pre-reactive complex for the oxidative addition reaction Rh(CH2CHCH2)(CO) + H2O → RhH(CH2CHCH2)(OH)(CO) in the gas phase, singlet state; r2SCAN-D4//ωB97X-D3(BJ) (remark: not checked against measurements); enthalpy at 298 K with respect to the infinitely separated reactants: -72.8 kJ/mol
reactant complex of the gas-phase oxygen transfer RhCp + N2O → RhOCp + N2, triplet spin state; r2SCAN-D4//ωB97X-D3(BJ) (remark: not checked against measurements); enthalpy at 298 K with respect to the infinitely separated reactants: -106.1 kJ/mol
intermediate of the gas-phase ligand exchange Ir(acac)(CO)2 + SiCl4 → IrCl(CO)2 + SiCl3OC(CH3)(CHC(CH3)(O)), singlet, with both the old and the new bonds; acac: acetylacetonate; PW6B95-D3(BJ)//ωB97X-D3(BJ) (remark: not checked against measurements); enthalpy at 298 K with respect to the infinitely separated reactants: 35.2 kJ/mol
entrance-channel complex of the protolysis PtCl2(CO)2(g) + HN(CH3)2(g) → Pt(N(CH3)2)Cl(CO)2(g) + HCl(g), singlet state; PW6B95-D3(BJ)//ωB97X-D3(BJ) (remark: not checked against measurements); enthalpy at 298 K with respect to the infinitely separated reactants: -25.0 kJ/mol